Calculated properties

initially clean TiN(100) with 2.8 Cl atoms added per nm², recoil ejection of TiCl from the surface, recoil: 8.573 eV to whole TiCl, direction: outward normal, Ti-N bonds to surface: 5, depth of group's Ti below highest atom: 2.31 Å, cell: 0.71 nm², temperature: 0 K, one trajectory; r²SCAN molecular dynamics; force pulling the TiCl back (at 162.96 fs) 0.45 eV/Å